Calculated properties

[r2SCAN+rVV10] LiPbAt3 [P3m1], (11-20) surface: surface energy = 0.3 J/m²
[r2SCAN] TlGe2BO6 [I41/a]: volume = 14 Å³ per atom
[HSE06] C2H4B7N7 [Pm]: theoretical least direct gap = 5.81 eV
[HSE06, on the structure from r2SCAN+U, of the electrons alone, at long wavelengths] Gd2CuTiO6 [Pmc21]: birefringence = 0.113, refractive index = 2.047
[r2SCAN] CaLaInO2 [I4mm]: contrast of the reflectance between polarisations at 633 nm = 77 points, mean ε2 of the transitions between bands from 800 to 2500 nm = 4.2, mean absorption of a small sphere in water from 700 to 1350 nm = 9.4 μm² per μm³, mean absorption of a small sphere in water from 400 to 700 nm = 30.1 μm² per μm³
[Boltzmann equation in r2SCAN+U] Ni3MnO4 [Pm-3m], temperature: 300, grain: 20: mean width of the phonons, as a share of their frequency, at 300 K by the Boltzmann equation in r2SCAN+U = 2.26 %, share of the lattice thermal conductivity that is tunnelling between modes at 300 K by the Boltzmann equation in r2SCAN+U = 1.96 %
[r2SCAN, from the optical spectrum] neptunium tetraboride (NpB4) [P4/mbm], wavelength: 350, thickness: 10: plasma energy of the free electrons = 2.43 eV
[r2SCAN+rVV10] InSbS3 [P21/m]: shear modulus = 9 GPa, Young's modulus = 23 GPa